DFT results

Compound & Space group & System & Method & Remark & Result \\
\hline
reaction Si2H6* → 2 SiH3* on Rh(111) precovered with 1.3 hfac per nm² & - & 1.57 nm² cell, hfac: hexafluoroacetylacetonate & optB88-vdW//rev-vdW-DF2 & the same calculation in rev-vdW-DF2 missed its lab check on clean surfaces' barriers; the path may rise further; only an estimate, as no saddle converged; further bonds break past the saddle & activation energy of the reverse reaction from the separately adsorbed products 4.29 eV; saddle-point energy with respect to the gaseous reactant -0.26 eV \\
NH$_2$ on SH/H-terminated Ge(100)-(2×1), one of each per dimer, with the SH groups all on one side of the dimer row & - & coverage 0.78 per nm², reacted: NH3 (with H from the surface, on Ge) & HSE06-D3//r2SCAN+rVV10 & not checked against measurements; electrons probably enter the slab's conduction band, so it's sensitive to the cell and method; other products may be lower & adsorption energy with surface reaction, referenced to the gas-phase molecule (exothermic negative) -2.10 eV \\
molybdenite (moly disulfide) & P6$_3$/mmc & carbon interstitial defect ($\mathrm{C_{i}}$) & DD-RSH-CAM & a lower state may be missing; a charge may not be stable; this method missed its lab check & transition level ε(-/2-) measured from the VBM 1.11 eV; transition level ε(-/2-) measured down from the CBM 0.27 eV \\
amorphous mixed oxide of indium, gallium and zinc in the atomic proportions 1:1:2 & - & O atom (bonded to 2 In and 1 Zn; 3.36 Å from the defect) at an O vacancy holding one H (charge -1; as H on metal; the missing O was bonded to 2 In and 2 Zn; nearest metals Zn at 1.9 Å, In at 2.1 Å, Zn at 2.7 Å, In at 3.0 Å and Ga at 3.2 Å) & HSE06 on r2SCAN geometries & such values missed their lab check; a learned potential made the glass; metals trap two of the electrons, and in HSE06 such forms are almost never as stable as charge +1 & ¹⁷O C_Q 4.67 MHz \\
reactant complex of the gas-phase reaction Ru(dmbd)(CO)2 + Si(CH3)(OSiH3)3 → Ru(Si(OSiH3)3)(dmbd)(CH3)(CO)2 & - & singlet; second reactant: a molecular model of a methyl; surface modeled: a low-k organosilicate; dmbd: 2,3-dimethylbutadiene & ωB97X-D3(BJ) & - & ΔS with respect to the free reactants at 298 K and 1 bar -219.2 J/(mol K); length of the additional Ru-Si bond between the two reactants 2.40 angstrom; Mayer bond order of the extra ruthenium–silicon bond connecting the two reactant fragments 0.71; length of the additional Ru-H bond between the two reactants 1.64 angstrom; Mayer bond order of the extra ruthenium–hydrogen bond connecting the two reactant fragments 0.55; Hirshfeld charge of the first reactant fragment 0.20 e \\
lone O adatom on an octahedrally coordinated (1T) PtSe$_2$ monolayer & - & - & HSE06//r2SCAN+rVV10 & the same calculation in r2SCAN+rVV10 missed its lab check on barriers & E$_d$ (hopping, easiest direction) 1.364 eV \\
reaction MoI* → Mo* + I* on Mo/Si-terminated tetragonal MoSi2(110) & - & - & optB88-vdW//rev-vdW-DF2 & this method puts whole depositions too far uphill & energy change of the surface reaction, each species adsorbed on its own 0.55 eV \\
bixbyite scandium sesquioxide & - & defect pair of a fluorine-for-oxygen substitution and a zirconium-for-scandium substitution (FO–ZrSc), ground-state configuration in each charge state & DFT-r2SCAN & the supercell may bias an open shell's anisotropy; not checked against measurements & lowest principal value of the elastic dipole tensor for q = +1, E$_F$ = E$_{VBM}$ (positive = expansive) 4.9 eV; elastic dipole P$_{mid}$ (intermediate eigenvalue, positive for outward expansion of the crystal), charge +1, E$_F$ = VBM 5.6 eV; largest principal value of the elastic dipole tensor in charge state +1 with the Fermi level at the VBM (positive for lattice expansion) 7.4 eV \\